r²SCAN gives BaGe2 (barium digermanide) in R-3m, rhombohedral a formation energy of -0.49 eV per atom.
PBEsol predicts that Sr2Pd2Ag in C2/m, monoclinic has an electronic density of states near the Fermi level (within about 0.4 eV) of 0.377 states/eV per atom.